Crystal  Case  Theory  Remark  Isotropic component of the tin-119 hyperfine tensor [MHz]  Anisotropic ¹¹⁹Sn hyperfine coupling constant b (A∥ = a + 2b) [MHz]
rutile tin dioxide  Rh_Sn, charge 0, spin 1/2, about D2h symmetry, nucleus: Sn with 6 O at 2.06 to 2.07 Å, 4.76 Å from the atom with the most spin, mean of 4 alike  PBEsol on HSE06 geometries  the isotropic part lacks core polarization  2.46  -0.30